r2SCAN+rVV10//rev-vdW-DF2 gives the surface reaction Zn(C₂H₅)₂(ads) + IrF₆(ads) → Zn(C₂H₅)₂F(ads) + IrF₅(ads) on Ir(111) (remark: the same calculation in rev-vdW-DF2 missed its lab check; the path may rise further; only an estimate, as no saddle converged; a reactant or product has no intact minimum) an activation barrier with respect to the separately adsorbed reactants of 0.45 eV.